DFT results

Calculations on a B atom (bonded to 3 H, and to Si and 2 Ti of the surface) of intact adsorbed BH3 on bare C54-TiSi2(001) (coverage 0.64 per nm²) with RPBE ΔSCF on r2SCAN+rVV10 geometries (remark: its lab check passed, but had no case like this; the thin slab distorts; the surface is metastable, as it has a lower form; a bond of the surface opens) yield a B 1s binding energy (referenced to the Fermi level, calibrated to one measured line) of 188.41 eV. Calculations on a B atom (bonded to 3 I, and to O of the surface) of intact adsorbed BI3 on α-cristobalite SiO2(101) with 4.9 single silanols per nm² (coverage 0.61 per nm²) with HSE06 ΔSCF on r2SCAN+rVV10 geometries (remark: its lab check passed, but had no case like this) yield a B 1s BE (vs. E<sub>vac</sub> of the adsorbate-free surface, one-point calibration to experiment) of 198.04 eV. Calculations on a B atom (bonded to 3 Cl, and to O of the surface) of intact adsorbed BCl3 on fluorinated m-HfO<sub>2</sub>(001) with 7.6 bridging F/nm² (adsorbed at an areal density of 0.95/nm²) with r2SCAN ΔSCF on r2SCAN+rVV10 geometries (remark: its lab check passed, but had no case like this; one of several forms of this termination; the surface is metastable, as it has a lower form; partly dissociated, with a bond stretched by over 18%) yield a B 1s BE (vs. E<sub>vac</sub> of the adsorbate-free surface, one-point calibration to experiment) of 198.20 eV. Calculations on a B atom (in BH2; bonded to 2 H, and to 3 Co of the surface) of the adsorbed product of the step BH3 → BH2* + H* on bare Co(0001) (coverage 1.19 per nm²) with r2SCAN ΔSCF on r2SCAN+rVV10 geometries (remark: its lab check passed, but had no case like this; the product may have lower forms) yield a B 1s binding energy (referenced to the Fermi level, calibrated to one measured line) of 188.03 eV. With HSE06 ΔSCF on r2SCAN+rVV10 geometries, we obtain for a B atom (in B2H6; bonded to 4 H) of reacted B2H6 (rearranged) on bare MgO(100) (coverage 0.71 per nm²) (remark: its lab check passed, but had no case like this; other products may be lower) a B 1s BE (vs. E<sub>vac</sub> of the adsorbate-free surface, one-point calibration to experiment) of 192.91 eV.